DFT results

Al3Pd4Ge (R3, rhombohedral) by r2SCAN -> formation energy per atom -0.8 eV per atom
TbTlS2 (R-3m, rhombohedral) by HSE06 (remark: 4f levels left out) -> computed band gap 2.1 eV
Nb6LiO12 (P1, triclinic) by r2SCAN (remark: the magnetic order is undecided) -> total magnetic moment per atom 0.0 μ_B/atom
Sn11HgLi8Br32 (11-2) surface (C2/m, monoclinic) by r2SCAN (remark: perhaps lowered by a distortion) -> γ_surf 0.1 J m⁻²
lead pyrovanadate (C2/m, monoclinic) by HSE06 -> computed band gap 3.4 eV
BeSnB2O6 (R-3, rhombohedral) by r2SCAN -> rigidity modulus 85 GPa, elastic modulus (E) 221 GPa
ordered Cs0.25Na0.25Li1.5Si2O5 (C2/m, monoclinic) by r²SCAN+rVV10 -> total magnetic moment per atom 0.0 μ_B/atom
Zn2Fe3B (P4132, cubic), double counting: fixed, kelvin: 600 by r²SCAN+DMFT at 600 K with a fixed double counting, paramagnetic -> DMFT bandgap Eg in the PM phase 0.0 eV
Tl7Pd29 (001) surface (Pmm2, orthorhombic) by r2SCAN (remark: on the Pd5Tl side of (001), next to Pd) -> r2SCAN H2O(g) dissociative chemisorption barrier 0.33 eV, kinetic barrier to dissociation of surface-bound H2O with the r2SCAN meta-GGA 0.77 eV, r²SCAN transition state energy for dissociative chemisorption of H2O 0.33 eV, r2SCAN dissociative adsorption energy of H2O (adjacent fragments) -0.44 eV
Al7Mg16Cu6Tl3Se32 (P-42m, tetragonal) by r2SCAN -> ρ 4.20 g/cm^3, energy relative to competing phases 82 meV per atom, cohesive energy 3.57 eV per atom
SrLaSbS4 (Pnma) by r²SCAN+rVV10 -> V/N 25 Å³ per atom
ordered Ge0.125Si0.875C (P63mc, hexagonal) by HSE06+D3 -> computed SOC-corrected band gap 3.08 eV, ρ 3.70 g/cm^3, energy relative to competing phases 44 meV per atom
Rb2MoO4 (Pnma), (111) surface by PBEsol (remark: perhaps lowered by a distortion) -> γ_surf 0.2 J m⁻²
Hg4Mg3Si3S13 (P-43n, cubic) by r²SCAN+rVV10 -> ρ 3.84 g/cm^3, energy relative to competing phases 178 meV per atom, cohesive energy 3.40 eV per atom
ScZr4N4 (I4/m), (310) surface by r2SCAN -> H2 adsorption energy ΔE_ads in the molecular state from r2SCAN -0.23 eV
RhFe3NbZr (02-21) surface (R3m, rhombohedral) by r2SCAN -> γ_surf 2.3 J m⁻²
Pb3Ca2Sr3 (10-11) surface (P63/mcm, hexagonal) by r2SCAN -> γ_surf 0.6 J m⁻²
PdCo2Mn2Sb2 (P-4m2, tetragonal) by r2SCAN -> compression modulus 119 GPa
RuMo15W16 (Immm, orthorhombic), dilute Ru impurity by LDA -> solution energy E_sol of the solute 0.72 eV, dopant solution enthalpy ΔH_sol at the solid solubility limit 0.81 eV, volume change per dopant atom -1.6 Å^3, Eb (solute–vacancy) 0.38 eV
orthorhombic bismuth selenide (Pnma, orthorhombic) by r2SCAN -> formation energy per atom -0.4 eV per atom; vs experiment: Bi2Se3 (R-3m): formation enthalpy = -140.2 kJ/mol
TlCaPb2SnV3O12 (P-1), (001) surface by r2SCAN -> ionization energy 6.2 eV
Li2NaSF (I4/mcm, tetragonal) by r²SCAN+rVV10 -> computed band gap 4.3 eV
Mg2ZnO3 (P4/mmm) by r2SCAN -> formation energy per atom -2.5 eV per atom
PbTlZr2Hf4B10 (P3m1, trigonal) by r2SCAN -> ρ 10.55 g/cm^3, energy relative to competing phases 46 meV per atom, cohesive energy 6.64 eV per atom, DOS at the Fermi level 0.19 per eV per atom